Computed values

At the DFT-HSE06 level, a (110) slab of Y$_{5}$Bi$_{4}$Se [I4/m, No. 87] (slab thickness = 6.9 Å) shows an electron work function of 3.7 eV.
At the HSE12 level, a (11$\bar{2}$0) slab of Co$_{2}$Ni$_{7}$ [P$\bar{3}$1m, No. 162] (slab thickness = 8.5 Å) (remark: doubtful: the run may have ended in a false, metastable or unconverged electronic or spin state) shows an electronic DOS in a window of about ±0.2 eV centered on the Fermi energy of 0.166 states/eV per atom, a spin polarization around the Fermi energy of 17.69 % and a largest local magnetic moment (spin contribution) of 2.206 μ_B.
At the vdW-DF2 level, Ga$_{4}$Se$_{3}$S [Cm, No. 8] (remark: doubtful: it includes the strain energy of another functional's geometry) shows an E$_{mix}$ (ref. GaSe and GaS, both P63/mmc) of 5.953 meV atom⁻¹.
According to DFT-PBEsol, a (010) slab of IrNiGe$_{2}$ [Pmc2$_{1}$, No. 26] (slab thickness = 11.9 Å) has a γ$_{surf}$ of 2.5 J/m².
According to DFT-PBEsol, In$_{5}$N$_{3}$As$_{2}$ [R$\bar{3}$m, No. 166] has a calculated band-gap energy of 0.0 eV.
At the DFT-r2SCAN level, a (110) slab of TiPdNiGa [F$\bar{4}$3m, No. 216] (slab thickness = 6.4 Å) shows an electron work function of 4.3 eV.
At the DFT-r2SCAN level, the (110) surface of TaFe [Pm-3m] (10.7 Å film) shows a net magnetic moment μ of 0.4 Bohr magnetons per atom.
According to DFT-r2SCAN, a neutral Bi-on-Te antisite (site 3 of 5) in a sheet of BiSb3SeTe5 (20-atom cell) (remark: doubtful) has an electron work function of 5.0 eV.
At the DFT-HSE06 level, a (110) slab of MoCu [P4/mmm, No. 123] (slab thickness = 9.0 Å) shows an electron work function of 4.1 eV.
At the AM05 level, In2CrAlO6 [R3] shows a largest local magnetic moment (spin contribution) of 2.767 μ_B.
According to MACE-MPA-0 (machine-learned potential), Sc$_{2}$ZnAl$_{3}$ [P6$_{3}$/mmc, No. 194] has an E$_{f}$ of -0.5 eV/atom.
According to DFT-HSE06, Cd$_{2}$SeTe [I$\bar{4}$2d, No. 122] has a unit cell dimension a of 6.352 Å, a lattice parameter c of 12.70 Å, a density of 5.591 g/cm³, an average nearest-neighbor distance ⟨d$_{NN}$⟩ of 2.714 Å and an average distance from Se to its 4 nearest neighbors of 2.675 Å.